First-principles data

Task: estimate the r²SCAN result for AgLuSi (P-62m).
Answer: rigidity modulus 65.4 GPa, E-modulus 162 GPa, Poisson's ratio 0.24, crystal density 9.12 g/cm^3, bulk modulus −V(∂P/∂V) 102 GPa and universal elastic anisotropy index 0.10

Q: What does r2SCAN+U+rVV10 give for Co5NiMgO12 (P1)?
A: The rigidity modulus is 57.0 GPa, the E-modulus is 144 GPa, the Poisson's ratio is 0.26, the crystal density is 5.10 g/cm^3, the bulk modulus −V(∂P/∂V) is 73.2 GPa and the universal elastic anisotropy index is 5.9.

Task: estimate the r²SCAN result for Ca2Sr13 (P-1).
Answer: rigidity modulus 5.3 GPa, E-modulus 13.9 GPa, Poisson's ratio 0.31, crystal density 2.47 g/cm^3, bulk modulus −V(∂P/∂V) 12.3 GPa and universal elastic anisotropy index 3.6

Q: What does r²SCAN give for CaP2O6 (Cc)?
A: The rigidity modulus is 31.0 GPa, the E-modulus is 79.7 GPa, the Poisson's ratio is 0.29, the crystal density is 2.85 g/cm^3, the bulk modulus −V(∂P/∂V) is 61.6 GPa and the universal elastic anisotropy index is 1.7.
Experiment gives CaP2O6 (phase not stated) a density of 2.82 g/cm³ (298 K). Experiment gives CaP2O6 (amorphous) a Young's modulus of 55.3 GPa (293 K).

Task: estimate the r²SCAN result for ZnRhTiMg (P4mm).
Answer: rigidity modulus 58.9 GPa, E-modulus 147 GPa, Poisson's ratio 0.25, crystal density 6.35 g/cm^3, bulk modulus −V(∂P/∂V) 97.6 GPa and universal elastic anisotropy index 0.60

Q: What does r²SCAN give for Mn3Rh3Pt2 (Cmmm)?
A: The rigidity modulus is 98.5 GPa, the E-modulus is 253 GPa, the Poisson's ratio is 0.28, the crystal density is 12.6 g/cm^3, the bulk modulus −V(∂P/∂V) is 194 GPa and the universal elastic anisotropy index is 0.62.

Q: What does r2SCAN+rVV10 give for In3CuSe5 (P1)?
A: The rigidity modulus is 18.7 GPa, the E-modulus is 48.1 GPa, the Poisson's ratio is 0.29, the crystal density is 5.55 g/cm^3, the bulk modulus −V(∂P/∂V) is 38.0 GPa and the universal elastic anisotropy index is 1.1.

Task: estimate the r²SCAN result for Cu3BaLi4F12 (Im-3).
Answer: rigidity modulus 40.8 GPa, E-modulus 102 GPa, Poisson's ratio 0.25, crystal density 4.54 g/cm^3, bulk modulus −V(∂P/∂V) 69.6 GPa and universal elastic anisotropy index 0.08

Task: estimate the r²SCAN result for Ti3CoCu2S8 (R-3m).
Answer: rigidity modulus 38.6 GPa, E-modulus 103 GPa, Poisson's ratio 0.33, crystal density 4.03 g/cm^3, bulk modulus −V(∂P/∂V) 100 GPa and universal elastic anisotropy index 0.22

Q: What does r2SCAN+U give for SnHfNi2O6 (R3)?
A: The rigidity modulus is 90.2 GPa, the E-modulus is 235 GPa, the Poisson's ratio is 0.30, the crystal density is 7.61 g/cm^3, the bulk modulus −V(∂P/∂V) is 195 GPa and the universal elastic anisotropy index is 0.08.

Task: estimate the r²SCAN result for Fe2Ir (Cmcm).
Answer: rigidity modulus 103 GPa, E-modulus 268 GPa, Poisson's ratio 0.30, crystal density 12.9 g/cm^3, bulk modulus −V(∂P/∂V) 221 GPa and universal elastic anisotropy index 0.73

Q: What does r2SCAN+rVV10 give for C13H22B2N2Zn (P-1)?
A: The rigidity modulus is 4.2 GPa, the E-modulus is 11.1 GPa, the Poisson's ratio is 0.34, the crystal density is 1.40 g/cm^3, the bulk modulus −V(∂P/∂V) is 10.6 GPa and the universal elastic anisotropy index is 3.8.

Q: What does r²SCAN give for Au3BaSi2 (C2/m)?
A: The rigidity modulus is 28.4 GPa, the E-modulus is 76.0 GPa, the Poisson's ratio is 0.34, the crystal density is 9.65 g/cm^3, the bulk modulus −V(∂P/∂V) is 71.7 GPa and the universal elastic anisotropy index is 4.3.

Task: estimate the r²SCAN result for ZnPdNiLa (R3m).
Answer: rigidity modulus 28.8 GPa, E-modulus 77.7 GPa, Poisson's ratio 0.35, crystal density 7.95 g/cm^3, bulk modulus −V(∂P/∂V) 85.3 GPa and universal elastic anisotropy index 0.18

Q: What does r²SCAN give for PdMg3Y3Ge2 (P-62m)?
A: The rigidity modulus is 52.8 GPa, the E-modulus is 128 GPa, the Poisson's ratio is 0.22, the crystal density is 5.02 g/cm^3, the bulk modulus −V(∂P/∂V) is 75.6 GPa and the universal elastic anisotropy index is 0.42.

Task: estimate the r2SCAN+U result for MoZr2Ba3O9 (C2/m).
Answer: rigidity modulus 94.3 GPa, E-modulus 238 GPa, Poisson's ratio 0.26, crystal density 6.39 g/cm^3, bulk modulus −V(∂P/∂V) 166 GPa and universal elastic anisotropy index 0.22